Q: What does r2SCAN give for amorphous In-Al-Zn oxide (In:Al:Zn = 3:1:2) (remark: a learned potential made the glass; not checked against measurements)?
A: The percentage of 4-coordinated Zn is 82 % and the percentage of 5-coordinated Zn is 18 %.